First-principles data

Al3Sc (scandium trialuminide) in #221, V_Al at the (111) APB, with a 1/2[1-10] translation across the fault, measured from the value at its bulk site | PBEsol on rescaled r²SCAN geometries (VASP) (remark: not checked against measurements) | site energy (1.1 Å from the fault's middle, beside 8 Al and 4 Sc) 0.288 eV | site energy (1.1 Å from the fault's middle, beside 9 Al and 3 Sc) -0.259 eV
Si in Fd-3m, interstitial Na at the coherent twin boundary on (111), charge +1, relative to its lowest site in the bulk | HSE06 on r²SCAN geometries (VASP) (remark: not checked against measurements) | site energy (0.0 Å from the fault's middle, beside 6 Si) -0.702 eV
InAs (indium monoarsenide) in #216, Si substituting for In at an intrinsic stacking fault (ISF) on (111), charge state +1, relative to its bulk site on the lower-energy side of the polar fault | HSE06 on r²SCAN geometries (VASP) (remark: not checked against measurements; uncertain by about 0.005 eV from the potential step across the fault) | site energy (0.4 Å from the fault's middle towards the cation face, in hexagonal stacking) 0.023 eV | site energy (3.1 Å from the fault's middle towards the anion face, in hexagonal stacking) 0.051 eV | site energy (4.0 Å from the fault's middle towards the cation face, in cubic stacking) -0.008 eV
SiC (carborundum) in #186, Ge_Si at the (0001) double Shockley stacking fault (2SSF) of type (6,2), 4H, Zhdanov symbol read toward the Si-face, q = 0, referenced to its hexagonal site in bulk | r²SCAN (VASP) (remark: not checked against measurements) | site energy (0.9 Å from the fault's middle towards the anion face, in cubic stacking) 0.018 eV | site energy (1.6 Å from the fault's middle towards the cation face, in cubic stacking) 0.018 eV | site energy (3.5 Å from the fault's middle towards the anion face, in cubic stacking) 0.018 eV | site energy (4.1 Å from the fault's middle towards the cation face, in cubic stacking) 0.020 eV | site energy (14.2 Å from the fault's middle towards the cation face, in cubic stacking) 0.033 eV
GaAs (gallium monoarsenide) in #216, Te_As at the (110) APB, laterally shifted from the ideal geometry, q = +1, referenced to the corresponding bulk site | HSE06 on r²SCAN geometries (VASP) (remark: not checked against measurements) | site energy (1.1 Å from the fault's middle, beside 1 As and 3 Ga) 0.188 eV | site energy (3.0 Å from the fault's middle, beside 4 Ga) 0.006 eV | site energy (5.0 Å from the fault's middle, beside 4 Ga) 0.002 eV
GaSb (gallium(III) antimonide) in #216, Sc_Ga at the (110) APB, net charge 0, measured from its energy on the bulk site | HSE06 on r²SCAN geometries (VASP) (remark: not checked against measurements) | site energy (1.0 Å from the fault's middle, beside 1 Ga and 3 Sb) 0.531 eV | site energy (3.3 Å from the fault's middle, beside 4 Sb) -0.033 eV
Ge in Fd-3m, interstitial Pd at the extrinsic stacking fault on (111), charge 0, relative to its lowest site in the bulk | PBEsol on rescaled r²SCAN geometries (VASP) (remark: not checked against measurements) | site energy (1.8 Å from the fault's middle, beside 6 Ge) -0.071 eV | site energy (4.7 Å from the fault's middle, beside 6 Ge) -0.072 eV
Al in Fm-3m, Li on Al's site at the intrinsic stacking fault on (111), relative to its site in the bulk | r²SCAN (VASP) (remark: not checked against measurements) | site energy (1.2 Å from the fault's middle, in hexagonal stacking) -0.024 eV | site energy (3.5 Å from the fault's middle, in cubic stacking) -0.014 eV | site energy (5.8 Å from the fault's middle, in cubic stacking) 0.018 eV | site energy (10.4 Å from the fault's middle, in cubic stacking) -0.005 eV
Ru (elemental ruthenium) in #225, Ag substituting for Ru at an intrinsic stacking fault (ISF) on (111), bulk site taken as the zero of energy | RPBE on rescaled r²SCAN geometries (VASP) (remark: not checked against measurements; the reference site may not be converged) | site energy (1.1 Å from the fault's middle, in hexagonal stacking) 0.586 eV | site energy (3.2 Å from the fault's middle, in cubic stacking) 0.114 eV | site energy (5.4 Å from the fault's middle, in cubic stacking) -0.078 eV
Ag in Fm-3m, P on Ag's site at the intrinsic stacking fault on (111), relative to its site in the bulk | RPBE on rescaled r²SCAN geometries (VASP) (remark: not checked against measurements) | site energy (1.2 Å from the fault's middle, in hexagonal stacking) -0.022 eV | site energy (3.6 Å from the fault's middle, in cubic stacking) -0.007 eV
InP (indium monophosphide) in #216, C substituting for In at an intrinsic stacking fault (ISF) on (111), charge state +1, relative to its bulk site on the lower-energy side of the polar fault | PBEsol on rescaled r²SCAN geometries (VASP) (remark: not checked against measurements; uncertain by about 0.005 eV from the potential step across the fault) | site energy (0.4 Å from the fault's middle towards the cation face, in hexagonal stacking) 0.017 eV | site energy (3.0 Å from the fault's middle towards the anion face, in hexagonal stacking) 0.090 eV | site energy (3.9 Å from the fault's middle towards the cation face, in cubic stacking) -0.030 eV
Cu (copper) in #225, Si solute atom at the (111) surface, 12.4 Å terraces separated by type-A steps on unreconstructed (557), one Si for every 7.6 Å of step, taking Si embedded at a topmost-layer Cu site in the terrace center as the reference | DFT (PBEsol) (remark: not checked against measurements; sensitive to the k-mesh) | site energy (in place of a step-edge Cu atom) 0.00 eV | site energy (in place of a top-layer Cu atom at the step's foot) 0.17 eV | site energy (attached to the step as an adatom, with the extra Cu atom at the bulk's energy) 0.38 eV | site energy (as an adatom on the terrace, with the extra Cu atom at the bulk's energy) 1.47 eV